Task: estimate the r2SCAN meta-GGA result for Zr substituting for Ta (site 2 of 3) in TiTa5Al2C4 [P-3m1] (1 in 20).
Answer: lattice parameter a 3.098 Å, length of lattice vector c 19.00 Å, mean dopant-site bond length (CN = 3) 2.256 Å and change in cell volume per atom 0.815 %

Q: What does DFT (PBEsol) give for monoclinic LiCu<sub>2</sub>TaSeS<sub>3</sub> [Cm]?
A: The E<sub>form</sub> is -0.77 eV atom⁻¹.

Task: estimate the HSE06 hybrid DFT result for Sn incorporated on the In sublattice (site 3 of 3) in tetragonal ordered In<sub>0.875</sub>Ga<sub>0.125</sub>As [I-4m2] (1 out of 14).
Answer: calculated widest gap in the density of states around E<sub>F</sub> 0.247 eV and calculated HOMO-LUMO energy gap ΔE<sub>HL</sub> 0.000 eV

Q: What does r2SCAN meta-GGA give for the (1 0 0) face of monoclinic Hf<sub>5</sub>C<sub>4</sub>N [C2/m] (14.1 Å thick)?
A: The E<sub>surf</sub> is 4.25 J m-2.

Q: What does HSE12 give for a (001) thin film of InI<sub>2</sub> (approximately 11 Å thick)?
A: The calculated lowest direct bandgap is 2.816 eV.

Task: estimate the GFN1-xTB (tight binding) result for hexagonal Nb<sub>2</sub>WMoSe<sub>8</sub> [P-6m2] (remark: doubtful: it relaxed to a cell whose proportions differ from the given one's by over 8%).
Answer: electronic density of states near the Fermi level (within about 0.4 eV) 0.579 states/eV per atom

Q: What does rev-vdW-DF2 give for Sb incorporated on the Ge sublattice (site 2 of 2) in tetragonal Mg<sub>3</sub>In<sub>2</sub>Ge<sub>3</sub>N<sub>8</sub> [P-4] (1 out of 6)?
A: The calculated widest gap in the density of states around E<sub>F</sub> is 0.970 eV and the calculated HOMO-LUMO energy gap ΔE<sub>HL</sub> is 0.000 eV.

Task: estimate the HSE06 hybrid DFT result for Hf incorporated on the Zr sublattice in tetragonal ScZr<sub>2</sub>Al [P4/mmm] (12.5% Hf substitution).
Answer: electronic density of states near the Fermi level (within about 0.4 eV) 0.840 states/eV per atom

Q: What does r2SCAN meta-GGA give for monoclinic Cd<sub>2</sub>MnNbO<sub>6</sub> [C2] (remark: not the ground state)?
A: The E<sub>form</sub> is -2.05 eV atom⁻¹.

Task: estimate the r2SCAN meta-GGA result for Co incorporated on the Rh sublattice in orthorhombic Ir<sub>2</sub>Rh [Immm] (1 out of 9).
Answer: lattice parameter a 2.706 Å, b lattice parameter 3.821 Å, length of lattice vector c 8.090 Å, mean dopant-site bond length (CN = 12) 2.682 Å and change in cell volume per atom -0.546 %

Task: estimate the r2SCAN meta-GGA result for the (1 0 0) face of orthorhombic Fe<sub>2</sub>Co<sub>5</sub>Ge [Pbam] (9.7 Å thick).
Answer: electronic density of states near the Fermi level (within about 0.2 eV) 0.471 states/eV per atom, spin polarization near the Fermi level -21.02 % and maximum site-projected spin moment 3.230 Bohr magnetons

Q: What does PET-OMAD-S (machine-learned potential) give for trigonal Cu<sub>6</sub>HfZr<sub>2</sub>As<sub>6</sub> [P-31m]?
A: The max. Γ phonon freq. (computed cell) is 262.2 cm-1 and the excess enthalpy over a mechanical mixture of P-3m1 Cu<sub>2</sub>HfAs<sub>2</sub> and P-3m1 Cu<sub>2</sub>ZrAs<sub>2</sub> is 0.122 meV atom⁻¹.